First-principles data

crystal, space group, theory, result
TiRuAs, Pnma, r²SCAN, mean atoms-in-molecules (AIM) basin volume for Ti 10.4 Å³; mean atoms-in-molecules (AIM) basin volume for Ru 17.3 Å³; mean atoms-in-molecules (AIM) basin volume for As 17.1 Å³
Ag2CoF4, Pbca, r2SCAN+U, mean atoms-in-molecules (AIM) basin volume for Ag 19.2 Å³; mean atoms-in-molecules (AIM) basin volume for Co 8.7 Å³; mean atoms-in-molecules (AIM) basin volume for F 12.1 Å³
KLiThTe3, P21/m, r2SCAN+rVV10, mean atoms-in-molecules (AIM) basin volume for K 23.0 Å³; mean atoms-in-molecules (AIM) basin volume for Li 3.9 Å³; mean atoms-in-molecules (AIM) basin volume for Th 24.1 Å³; mean atoms-in-molecules (AIM) basin volume for Te 52.4 Å³
C20H18N4, P-1, r2SCAN+rVV10, mean atoms-in-molecules (AIM) basin volume for C 10.2 Å³; mean atoms-in-molecules (AIM) basin volume for H 6.3 Å³; mean atoms-in-molecules (AIM) basin volume for N 16.1 Å³
ScMgPdSn, F-43m, r²SCAN, mean atoms-in-molecules (AIM) basin volume for Sc 11.7 Å³; mean atoms-in-molecules (AIM) basin volume for Mg 6.1 Å³; mean atoms-in-molecules (AIM) basin volume for Pd 27.5 Å³; mean atoms-in-molecules (AIM) basin volume for Sn 32.1 Å³
K2FeCl5·H2O, Pnma, r2SCAN+U, mean atoms-in-molecules (AIM) basin volume for K 21.8 Å³; mean atoms-in-molecules (AIM) basin volume for Fe 8.8 Å³; mean atoms-in-molecules (AIM) basin volume for O 17.0 Å³; mean atoms-in-molecules (AIM) basin volume for H 2.0 Å³; mean atoms-in-molecules (AIM) basin volume for Cl 32.3 Å³
Y2Ni3Al5, Cmc21, r²SCAN, mean atoms-in-molecules (AIM) basin volume for Y 14.9 Å³; mean atoms-in-molecules (AIM) basin volume for Ni 24.9 Å³; mean atoms-in-molecules (AIM) basin volume for Al 12.0 Å³
ZrTiW, Imma, r²SCAN, mean atoms-in-molecules (AIM) basin volume for Zr 16.8 Å³; mean atoms-in-molecules (AIM) basin volume for Ti 13.1 Å³; mean atoms-in-molecules (AIM) basin volume for W 25.9 Å³
Ba3AlF9, Pnma, r²SCAN, mean atoms-in-molecules (AIM) basin volume for Ba 23.4 Å³; mean atoms-in-molecules (AIM) basin volume for Al 3.0 Å³; mean atoms-in-molecules (AIM) basin volume for F 14.9 Å³
Hf2Fe9Al8, R-3m, r²SCAN, mean atoms-in-molecules (AIM) basin volume for Hf 15.0 Å³; mean atoms-in-molecules (AIM) basin volume for Fe 17.5 Å³; mean atoms-in-molecules (AIM) basin volume for Al 9.6 Å³
Ag5ScF8, C2, r²SCAN, mean atoms-in-molecules (AIM) basin volume for Ag 18.5 Å³; mean atoms-in-molecules (AIM) basin volume for Sc 8.1 Å³; mean atoms-in-molecules (AIM) basin volume for F 13.0 Å³
Pu2H2Br3Cl, P3m1, r2SCAN+rVV10, mean atoms-in-molecules (AIM) basin volume for Pu 19.2 Å³; mean atoms-in-molecules (AIM) basin volume for H 7.1 Å³; mean atoms-in-molecules (AIM) basin volume for Br 33.4 Å³; mean atoms-in-molecules (AIM) basin volume for Cl 29.1 Å³
SrAl2Ge2O8, C2/c, r²SCAN, mean atoms-in-molecules (AIM) basin volume for Sr 18.3 Å³; mean atoms-in-molecules (AIM) basin volume for Al 3.6 Å³; mean atoms-in-molecules (AIM) basin volume for Ge 8.0 Å³; mean atoms-in-molecules (AIM) basin volume for O 18.3 Å³
LaMg5Ir2, Immm, r²SCAN, mean atoms-in-molecules (AIM) basin volume for La 24.3 Å³; mean atoms-in-molecules (AIM) basin volume for Mg 9.1 Å³; mean atoms-in-molecules (AIM) basin volume for Ir 50.1 Å³
NbNi4Au, F-43m, r²SCAN, mean atoms-in-molecules (AIM) basin volume for Nb 12.8 Å³; mean atoms-in-molecules (AIM) basin volume for Ni 11.0 Å³; mean atoms-in-molecules (AIM) basin volume for Au 17.9 Å³
RbNiPaSe3, Cmcm, r2SCAN+rVV10, mean atoms-in-molecules (AIM) basin volume for Rb 26.8 Å³; mean atoms-in-molecules (AIM) basin volume for Ni 14.4 Å³; mean atoms-in-molecules (AIM) basin volume for Pa 19.7 Å³; mean atoms-in-molecules (AIM) basin volume for Se 31.9 Å³
CaY2Pd4Ga2, C2/m, r²SCAN, mean atoms-in-molecules (AIM) basin volume for Ca 14.5 Å³; mean atoms-in-molecules (AIM) basin volume for Y 16.5 Å³; mean atoms-in-molecules (AIM) basin volume for Pd 24.6 Å³; mean atoms-in-molecules (AIM) basin volume for Ga 19.6 Å³
LaPtGe2, Immm, r²SCAN, mean atoms-in-molecules (AIM) basin volume for La 21.3 Å³; mean atoms-in-molecules (AIM) basin volume for Pt 23.2 Å³; mean atoms-in-molecules (AIM) basin volume for Ge 19.5 Å³
CdReO4F, C2/m, r²SCAN, mean atoms-in-molecules (AIM) basin volume for Cd 14.4 Å³; mean atoms-in-molecules (AIM) basin volume for Re 11.8 Å³; mean atoms-in-molecules (AIM) basin volume for O 17.0 Å³; mean atoms-in-molecules (AIM) basin volume for F 16.2 Å³
Y6Ir5Al7, P63/mcm, r²SCAN, mean atoms-in-molecules (AIM) basin volume for Y 15.0 Å³; mean atoms-in-molecules (AIM) basin volume for Ir 33.1 Å³; mean atoms-in-molecules (AIM) basin volume for Al 10.8 Å³
Rb6H2ICl3, C2/m, r2SCAN+rVV10, mean atoms-in-molecules (AIM) basin volume for Rb 31.1 Å³; mean atoms-in-molecules (AIM) basin volume for H 27.6 Å³; mean atoms-in-molecules (AIM) basin volume for I 56.4 Å³; mean atoms-in-molecules (AIM) basin volume for Cl 40.5 Å³
YFeIn4, Cmcm, r²SCAN, mean atoms-in-molecules (AIM) basin volume for Y 18.2 Å³; mean atoms-in-molecules (AIM) basin volume for Fe 16.9 Å³; mean atoms-in-molecules (AIM) basin volume for In 25.2 Å³
Tb3Ga2, I4/mcm, r²SCAN, mean atoms-in-molecules (AIM) basin volume for Tb 20.6 Å³; mean atoms-in-molecules (AIM) basin volume for Ga 32.2 Å³
BaIrAuBi2, P21/m, r2SCAN+rVV10, mean atoms-in-molecules (AIM) basin volume for Ba 26.6 Å³; mean atoms-in-molecules (AIM) basin volume for Ir 26.6 Å³; mean atoms-in-molecules (AIM) basin volume for Au 26.3 Å³; mean atoms-in-molecules (AIM) basin volume for Bi 26.3 Å³